When a substitutional S impurity (S_C) in cubic diamond (C) (uncharged defects, concentration 1×10^20 cm^-3) is calculated with HSE06 (partly with r2SCAN force constants) + T-matrix and Boltzmann transport (remark: the same calculation in r2SCAN missed its lab check; from a small supercell, whose images affect the defect strongly; the force constants are rough), the mean inverse phonon lifetime at 4 THz from the defect mass difference alone is 0.12 ns⁻¹, the mean inverse phonon lifetime at 6 THz from the defect mass difference alone is 0.75 ns⁻¹, the mean inverse phonon lifetime at 8 THz from the defect mass difference alone is 3.1 ns⁻¹, the mean inverse phonon lifetime at 12 THz from the defect mass difference alone is 42 ns⁻¹, the mean inverse phonon lifetime at 16 THz from the defect mass difference alone is 130 ns⁻¹ and the mean inverse phonon lifetime at 24 THz from the defect mass difference alone is 63 ns⁻¹. When a substitutional Sn impurity (Sn_Ge) in diamond-cubic Ge (uncharged defects, concentration 1×10^20 cm^-3) is calculated with PBEsol (partly with r2SCAN force constants) + T-matrix and Boltzmann transport (remark: the same calculation in r2SCAN missed its lab check; the host's gap nearly or wholly closes in this functional), the mean inverse phonon lifetime at 0.5 THz from the defect mass difference alone is 0.0059 ns⁻¹, the mean inverse phonon lifetime at 1 THz from the defect mass difference alone is 0.13 ns⁻¹, the mean inverse phonon lifetime at 1.5 THz from the defect mass difference alone is 1.7 ns⁻¹, the mean inverse phonon lifetime at 2 THz from the defect mass difference alone is 11 ns⁻¹, the mean inverse phonon lifetime at 3 THz from the defect mass difference alone is 7.4 ns⁻¹ and the mean inverse phonon lifetime at 4 THz from the defect mass difference alone is 2.9 ns⁻¹. We ran HSE06 (partly with r2SCAN force constants) + T-matrix and Boltzmann transport on an Y atom occupying a Ga lattice site (Y_Ga) in rhombohedral Ga1 In1 O4 Zn1 [R3m] (ordered structure, neutral charge state, defect concentration 1×10²⁰ cm⁻³) (remark: the same calculation in r2SCAN missed its lab check; the real, disordered material conducts heat much less well) and found that its mean inverse phonon lifetime at 0.5 THz from the defect mass difference alone is 0.00040 ns⁻¹, its mean inverse phonon lifetime at 1 THz from the defect mass difference alone is 0.0064 ns⁻¹, its mean inverse phonon lifetime at 1.5 THz from the defect mass difference alone is 0.035 ns⁻¹, its mean inverse phonon lifetime at 2 THz from the defect mass difference alone is 0.11 ns⁻¹, its mean inverse phonon lifetime at 3 THz from the defect mass difference alone is 0.20 ns⁻¹ and its mean inverse phonon lifetime at 4 THz from the defect mass difference alone is 2.4 ns⁻¹. When a Si atom occupying a Zn lattice site (Si_Zn) in zincite (ZnO) (charge state +2, free-carrier scattering neglected, defect concentration 1 × 10²⁰ cm⁻³) is calculated with r2SCAN + T-matrix and Boltzmann transport (remark: this method missed its lab check on dopants that give free carriers; the longest shear waves are probably too slow), the mean inverse phonon lifetime at 0.5 THz from the defect mass difference alone is 0.0039 ns⁻¹ and the mean inverse phonon lifetime at 1 THz from the defect mass difference alone is 0.056 ns⁻¹.